Computed values

* CO adsorbate on Ru(10-15): rev-vdW-DF2 shortest bond from adsorbate C to surface Ru 2.05 Å, shortest bond from adsorbate O to surface Ru 2.29 Å, C-O bond length within the adsorbate 1.31 Å